Calculated properties

We ran GGA-PBEsol on a W dopant on a Hf site (WHf) in hafnium cobalt germanide (Hf4Co7Ge6) (space group Im-3m, cubic) (1 out of 8) and found that its ΔE_sub is 2.78 eV.
When a Ga dopant on a C site (GaC) in CSiO4 (space group P21, monoclinic) (1 out of 4) is calculated with SCAN (remark: doubtful: it includes the strain energy of another functional's geometry), the ΔE_sub is -1.33 eV.
We ran GGA-PBEsol on a Pb dopant on an Al site (Pb_Al) in vanadium aluminum carbide (V3Al2C) (space group P4132, cubic) (1 out of 8) and found that its ΔE_sub is 2.38 eV.
When Si substituting for Ge (5-fold site) in Fe2Ge3 (space group P-4c2) (1 in 24) is calculated with r²SCAN, the ΔE_sub is -0.45 eV.
We ran r²SCAN on a Cs dopant on a K site (CsK) in ordered K0.5Na0.5TaO3 (space group Fm-3m, cubic) (1 out of 4) and found that its ΔE_sub is 1.77 eV.
When Si substituting for Ge in FeAl6Ge2 (space group P31m) (1 in 12) is calculated with GGA-PBEsol, the ΔE_sub is -0.02 eV.
We ran MS-PBEl on Re substituting for Mo in Ti2MoPd (space group P4/mmm) (1 in 8) and found that its ΔE_sub is -0.67 eV.
When a Sr dopant on a Ca site (SrCa) in calcium copper oxide (CaCu2O3) (space group Pmmn, orthorhombic) (1 out of 8) is calculated with r2SCAN+SOC (remark: doubtful: it includes the strain energy of another functional's geometry), the ΔE_sub is 0.35 eV.